α-cristobalite SiO2(101) with 4.9 single silanols per nm², Sb atom (in C2H7NSSb; bonded to N and S, and to O of the surface) of the adsorbed product of the step O-Sb(NMe2)2* + H2S → O-Sb(NMe2)(SH)* + HNMe2 (earlier: Sb(NMe2)3 binds at O-H and loses NMe2 as HNMe2), coverage 0.61 per nm² by r2SCAN on r2SCAN+rVV10 geometries (remark: the product may have lower forms) -> ground-state Bader charge of Sb 1.61 e